Calculated properties

Ti3Te4 (R-3) by r²SCAN => K0 32 GPa